DFT results

compound & space group & case & method & remark & result \\
\hline
Sc$_{3}$AsS$_{2}$Se$_{4}$ & Cm & uniaxial [010] strain of +0.75% & r2SCAN+D3(BJ) & - & minimum optical phonon frequency ω$_{min}$ at the Γ point (imaginary modes negative) 63.48 cm⁻¹ \\
Mn2CoGe & F-43m & +1.5% uniaxial strain along [001] & hybrid DFT (HSE06) & - & minimum optical phonon frequency ω$_{min}$ at the Γ point (imaginary modes negative) 146.3 cm⁻¹ \\
Sn$_{2}$PbSi & R3m & with the lattice vectors of Sn$_{2}$GeSi & PET-OMAD-S (machine-learned potential) & - & minimum optical phonon frequency ω$_{min}$ at the Γ point (imaginary modes negative) -26.69 cm⁻¹ \\
Rb2InBiI6 & R3 & at 1 GPa & DFT (PBEsol) & - & minimum optical phonon frequency ω$_{min}$ at the Γ point (imaginary modes negative) 18.37 cm⁻¹ \\
YSc$_{3}$O$_{8}$ & Cm & biaxially strained by -0.8% in the (010) plane & DFT (r2SCAN) & - & minimum optical phonon frequency ω$_{min}$ at the Γ point (imaginary modes negative) 154.8 cm⁻¹; mean high-frequency relative permittivity 4.333; directionally averaged long-wavelength refractive index 2.082 \\
RhCu3 & Pmmm & - & PET-OMat-S (machine-learned potential) & - & minimum optical phonon frequency ω$_{min}$ at the Γ point (imaginary modes negative) 115.3 cm⁻¹ \\
PdCuZn$_{2}$ & P4/mmm & - & PET-OMAD-S (machine-learned potential) & doubtful: it relaxed to a cell whose proportions differ from the given one's by over 8% & minimum optical phonon frequency ω$_{min}$ at the Γ point (imaginary modes negative) 128.5 cm⁻¹ \\
HfRu$_{2}$Si$_{2}$ & I4/mmm & - & DFT (PBEsol) & - & minimum optical phonon frequency ω$_{min}$ at the Γ point (imaginary modes negative) 83.08 cm⁻¹; basal-plane ρ$_{e}$-ph at 300 K 27.18 μΩ·cm; e-ph resistivity at 300 K (I ∥ c) 14.35 μΩ·cm; electron-phonon coupling constant λ 0.429; electronic mean free path at T = 300 K 6.482 nm \\
Cs$_{2}$RbKF$_{4}$ & P2/m & - & PET-MAD-S 1.6+D3(BJ) (machine-learned potential) & - & minimum optical phonon frequency ω$_{min}$ at the Γ point (imaginary modes negative) 43.25 cm⁻¹ \\
BaIrNiCu & R3m & +1.6% equibiaxial strain in (0001), other strain components zero & DFT (r2SCAN) & - & minimum optical phonon frequency ω$_{min}$ at the Γ point (imaginary modes negative) 43.59 cm⁻¹ \\
K$_{2}$TlInCl$_{8}$ & I$\bar{4}$ & - & DFT (r2SCAN) & - & minimum optical phonon frequency ω$_{min}$ at the Γ point (imaginary modes negative) 35.68 cm⁻¹; mean high-frequency relative permittivity 2.750; directionally averaged long-wavelength refractive index 1.658; n$_{e}$ − n$_{o}$ -0.011 \\
SrMg$_{2}$TeO$_{6}$ & R$\bar{3}$ & - & DFT (r2SCAN) & - & minimum optical phonon frequency ω$_{min}$ at the Γ point (imaginary modes negative) 103.1 cm⁻¹; mean high-frequency relative permittivity 3.193; directionally averaged long-wavelength refractive index 1.787; n$_{e}$ − n$_{o}$ 0.050 \\
beta-Sn & I4$_{1}$/amd & uniaxial ε_[001] = +1%, ε$_{⊥}$ = 0 & DFT (r2SCAN) & - & minimum optical phonon frequency ω$_{min}$ at the Γ point (imaginary modes negative) 49.41 cm⁻¹ \\
In$_{2}$GaAlP$_{4}$ & Amm2 & - & DFT (PBEsol) & - & minimum optical phonon frequency ω$_{min}$ at the Γ point (imaginary modes negative) 53.98 cm⁻¹; isotropic average of the lattice thermal conductivity tensor at 300 K 34.15 W/mK; average lattice thermal conductivity of the isotopically pure crystal at 300 K 34.52 W/mK \\
ordered WS$_{0.75}$Se$_{1.25}$ & P3m1 & - & GFN1-xTB (tight binding) & doubtful: it relaxed to a cell whose proportions differ from the given one's by over 8% & minimum optical phonon frequency ω$_{min}$ at the Γ point (imaginary modes negative) 15.62 cm⁻¹ \\
NiAg2Si & I-4m2 & - & DFT (PBEsol) & - & minimum optical phonon frequency ω$_{min}$ at the Γ point (imaginary modes negative) 58.94 cm⁻¹ \\